Sc<sub>5</sub>IrGa<sub>4</sub> intermetallic [#123] by r2SCAN => optical absorption per unit volume of a small spherical particle in water between 400 and 700 nm 14 μm²/μm³, optical absorption per unit volume of a small spherical particle in water between 700 and 1350 nm 3.4 μm²/μm³